Task: estimate the r2SCAN result for the (111) surface of RbCO2N4 in P-1.
Answer: surface energy 0.12 J/m²

Q: What does r2SCAN give for the (331) facet of Ho6Tl2C in Fm-3m?
A: The surface energy is 1.17 J/m².

Q: What does r2SCAN give for the (331) facet of Heusler Ni2VAl (ISPIN = 1)?
A: The surface energy is 2.27 J/m².

Task: estimate the r2SCAN+U result for the (10-14) surface of LaCuO3 in R-3c.
Answer: surface energy 1.19 J/m²

Q: What does r2SCAN give for the (133) facet of BaCu2As4 in Fddd?
A: The surface energy is 0.51 J/m².

Q: What does r2SCAN+rVV10 give for the (11-22) facet of Zr5Sn3Si in P6_3/mcm?
A: The surface energy is 1.83 J/m².

Task: estimate the r2SCAN result for the (131) facet of Ta4SiC2 in Cmcm.
Answer: surface energy 2.30 J/m²

Task: estimate the r2SCAN+rVV10 result for the (10-1) facet of TlBiP2Se6 in P2_1/c.
Answer: surface energy 0.27 J/m²

Task: estimate the r2SCAN result for the (20-21) facet of Co7Ir in P-6m2.
Answer: surface energy 2.43 J/m²

Q: What does r2SCAN give for the (011) facet of ScRhSi2 in Pnma?
A: The surface energy is 1.84 J/m².

Task: estimate the r2SCAN+rVV10 result for the (120) facet of ordered Hg0.2Cd0.8Te in I-4.
Answer: surface energy 0.35 J/m²

Q: What does r2SCAN give for the (120) facet of orthorhombic perovskite neodymium cobaltate (ISPIN = 1)?
A: The surface energy is 1.95 J/m².